InSbSe2 (P4/mmm) by MACE-MPA-0 (machine-learned potential) (remark: doubtful: the cell is unstable against strain in DFT) → G_VRH 13.37 GPa, Young's modulus (Voigt–Reuss–Hill average) 36.18 GPa, elastic stiffness constant C11 60.28 GPa, elastic stiffness constant C12 50.50 GPa, elastic stiffness constant C13 15.05 GPa, elastic stiffness constant C33 88.36 GPa
Br6 Cs1 P1 Sn1 (P312) by PET-OMat-S (machine-learned potential) → G_VRH 2.34 GPa, Young's modulus (Voigt–Reuss–Hill average) 6.54 GPa, elastic stiffness constant C11 17.41 GPa, elastic stiffness constant C12 14.39 GPa, elastic stiffness constant C13 7.30 GPa, elastic stiffness constant C33 10.07 GPa
Ag3 Nb2 Pt1 (Pmm2) by PET-OMat-S (machine-learned potential) → G_VRH 58.51 GPa, Young's modulus (Voigt–Reuss–Hill average) 155.5 GPa, Hill-averaged Poisson ratio 0.329, vL (polycrystal) 4.489 km s⁻¹, aggregate shear-wave velocity VS 2.266 km s⁻¹, ΘD (elastic) 293.5 K
Ag1 Al1 Sr1 (P-62m) by PET-MAD-S 1.6 (machine-learned potential) → G_VRH 23.69 GPa, Young's modulus (Voigt–Reuss–Hill average) 60.48 GPa, elastic stiffness constant C11 64.16 GPa, elastic stiffness constant C12 30.93 GPa, elastic stiffness constant C13 33.24 GPa, elastic stiffness constant C33 87.79 GPa
Fe3 Ni1 Zr2 (R-3m) by SevenNet-l3i5 (machine-learned potential) (remark: not the ground state) → G_VRH 59.83 GPa, Young's modulus (Voigt–Reuss–Hill average) 156.2 GPa, elastic stiffness constant C11 224.0 GPa, elastic stiffness constant C12 99.68 GPa, elastic stiffness constant C13 85.11 GPa, elastic stiffness constant C33 217.6 GPa
Co1 Ni1 Si2 V2 (P-4m2) by MACE-MPA-0 (machine-learned potential) → G_VRH 70.68 GPa, Young's modulus (Voigt–Reuss–Hill average) 188.1 GPa, elastic stiffness constant C11 282.2 GPa, elastic stiffness constant C12 127.7 GPa, elastic stiffness constant C13 145.0 GPa, elastic stiffness constant C33 267.1 GPa
Be1 Cu2 Sn1 Te4 (I-4) by PET-MAD-S 1.6 (machine-learned potential) → G_VRH 22.65 GPa, Young's modulus (Voigt–Reuss–Hill average) 58.97 GPa, elastic stiffness constant C11 68.13 GPa, elastic stiffness constant C12 41.29 GPa, elastic stiffness constant C13 39.95 GPa, elastic stiffness constant C33 67.20 GPa
Al2 Mo5 (R-3m) by EAM (force field) → G_VRH 69.34 GPa, Young's modulus (Voigt–Reuss–Hill average) 182.0 GPa, elastic stiffness constant C11 259.9 GPa, elastic stiffness constant C12 118.4 GPa, elastic stiffness constant C13 110.8 GPa, elastic stiffness constant C33 255.8 GPa
Mg2 Pd3 Sc1 (P4/mmm) by PET-OMat-S (machine-learned potential) → G_VRH 26.06 GPa, Young's modulus (Voigt–Reuss–Hill average) 71.66 GPa, elastic stiffness constant C11 107.8 GPa, elastic stiffness constant C12 91.16 GPa, elastic stiffness constant C13 87.86 GPa, elastic stiffness constant C33 108.0 GPa
Cd1 K2 O4 Ti1 (I-4) by MACE-MPA-0+D3(BJ) (machine-learned potential) → G_VRH 14.28 GPa, Young's modulus (Voigt–Reuss–Hill average) 39.16 GPa, elastic stiffness constant C11 96.84 GPa, elastic stiffness constant C12 33.16 GPa, elastic stiffness constant C13 45.42 GPa, elastic stiffness constant C33 47.11 GPa
Pd1 Si1 Ti1 (Pnma) by HSE → G_VRH 97.67 GPa, Young's modulus (Voigt–Reuss–Hill average) 248.8 GPa, Hill-averaged Poisson ratio 0.273, vL (polycrystal) 6.722 km s⁻¹, aggregate shear-wave velocity VS 3.754 km s⁻¹, ΘD (elastic) 509.5 K
P1 Pt1 Ru1 (F-43m) by PET-OMat-S (machine-learned potential) → G_VRH 88.40 GPa, Young's modulus (Voigt–Reuss–Hill average) 234.9 GPa, elastic stiffness constant C11 491.6 GPa, elastic stiffness constant C12 96.59 GPa, elastic stiffness constant C44 48.08 GPa, Hill-averaged Poisson ratio 0.329